Simulation summary

CaMgTe2 (space group No. 166); G₀W₀@r2SCAN (with r2SCAN's spin-orbit coupling added); computed least direct gap by G0W0 with spin-orbit coupling 3.79 eV; computed excess of the least direct gap over the band gap by G0W0 with spin-orbit coupling 0.77 eV
WMoS4 (space group Pmma), temperature: 300; r2SCAN+rVV10; lattice thermal conductivity in its best direction at 300 K by the Boltzmann equation in r2SCAN 101.74 W/(m K); mean lattice thermal conductivity with one isotope of each element at 300 K by the Boltzmann equation in r2SCAN 67.35 W/(m K); share of the heat-carrying phonons' scattering that is by four-phonon collisions at 300 K by the Boltzmann equation in r2SCAN 3.0 %; free path beyond which half of the heat is carried at 300 K by the Boltzmann equation in r2SCAN 190.3 nm; lattice thermal conductivity along a at 300 K by the Boltzmann equation in r2SCAN 3.09 W/(m K); lattice thermal conductivity along b at 300 K by the Boltzmann equation in r2SCAN 101.74 W/(m K)
Mg4MnO5 (space group No. 166), temperature: 300, grain: 20; Boltzmann equation in PET-OMat, on a structure that the potential relaxed and DFT didn't; share of the lattice thermal conductivity that is tunnelling between modes at 300 K by the Boltzmann equation in a learned potential 4.47 %; share of the heat-carrying phonons' scattering that is by four-phonon collisions at 300 K by the Boltzmann equation in a learned potential 9.1 %; free path beyond which half of the heat is carried at 300 K by the Boltzmann equation in a learned potential 13.3 nm; lattice thermal conductivity along a at 300 K by the Boltzmann equation in a learned potential 17.66 W/(m K); lattice thermal conductivity along b at 300 K by the Boltzmann equation in a learned potential 17.66 W/(m K); lattice thermal conductivity along c at 300 K by the Boltzmann equation in a learned potential 10.67 W/(m K)
ZnIn3As3Te (space group No. 160), start: r²SCAN, carriers: electrons; G₀W₀@r2SCAN, with spin-orbit coupling where it matters, averaged at 300 K, over all directions; mean electron mass by G0W0 0.06 mₑ
Si2Te3 (space group P1); DFT-HSE06; computed band gap 2.6 eV [experiment: Si2Te3 (hexagonal, P-31c): band gap = 1.89 eV]
Sr2HgSn (space group No. 225), temperature: 600, bands: hse06, carriers: holes, doping: 19; phonons at Γ and the response to a field (r2SCAN); static permittivity, as AMSET was given it 72.1; polar phonon's effective energy 11 meV
La2ThH6 (space group No. 139); DFT-r2SCAN; formation energy -0.7 eV/atom
pyrite-type zinc diselenide (space group No. 205), temperature: 900, bands: hse06, carriers: electrons, doping: 19; strained cells' levels (r2SCAN, without spin-orbit coupling); electrons' deformation potential 2.5 eV
Ho4Sb3 (space group No. 139); r2SCAN with the coupling to phonons; Sommerfeld coefficient γ in r2SCAN 10.46 mJ/(mol K²)
LuYGeAs (space group R3m); r2SCAN+rVV10; formation energy -1.2 eV/atom
La3BeTiS7 (space group No. 173); r2SCANh; volume 22 Å³/atom
SrLaRu2O6 (space group No. 31); DFT-r2SCAN; largest atomic moment 0.88 μB; magnetisation 0.28 T; size of the spin polarisation at Fermi level 100 %; lead of parallel spins over the best other order 36 meV per magnetic atom